DFT results

r²SCAN+rVV10 gives CuCd2AlTe4 (Pmn21) a net magnetic moment of 0.00 μB/atom.
r²SCANh predicts that Cu8Ga7AlO16 (C2/m) has a net magnetic moment of 0.00 μB/atom.
r²SCANh gives InCuSeS (I212121) a net magnetic moment of 0.00 μB/atom.
r²SCANh predicts that Sn15TiCa16O48 (P-1) has a net magnetic moment of 0.00 μB/atom.
r²SCAN+rVV10 gives PdCd6O8 (Fm-3m) a net magnetic moment of 0.00 μB/atom.
r2SCAN gives RbInMo6Se6 (P-6) a net magnetic moment of 0.00 μB/atom.
r²SCAN+rVV10 gives SnSCNF (Pnma) a net magnetic moment of 0.00 μB/atom.
r2SCAN predicts that NbHfO4 (I41md) has a net magnetic moment of 0.00 μB/atom.
r2SCAN gives TiThGe3 (P63/mmc) a net magnetic moment of 0.00 μB/atom.
r²SCAN+rVV10 predicts that AgInSeS (Cc) has a net magnetic moment of 0.00 μB/atom.
r2SCAN gives Hf4C2N (C2/m) a net magnetic moment of 0.00 μB/atom.
HSE06 gives W8Al15NiO48 (P312) a net magnetic moment of 0.04 μB/atom.
r2SCAN gives Mg4Sr3Ge4 (Immm) a net magnetic moment of 0.00 μB/atom.
r²SCAN+rVV10 predicts that ZrSnI6 (P-31c) has a net magnetic moment of 0.00 μB/atom.
r²SCAN+rVV10 gives Pr4TlK3Te8 (R-3m) (remark: 4f moments left out) a net magnetic moment of 0.00 μB/atom.
r²SCAN+U predicts that LiNi2O4 (Imma) has a net magnetic moment of 0.14 μB/atom.